Simulation summary

With r2SCAN meta-GGA, we obtain for NaCu2AmF8 (space group I422) a formation energy of -2.77 eV/atom.

With r2SCAN meta-GGA, we obtain for Na2ThGeS4 (space group P2/m) a formation energy of -1.44 eV/atom.

With r²SCAN+U, we obtain for KCo2ScF8 (space group C2/m) a formation energy of -3.05 eV/atom.

Calculations on AcCmZr2O7 (space group Imma) with r2SCAN meta-GGA yield a formation energy of -3.71 eV/atom.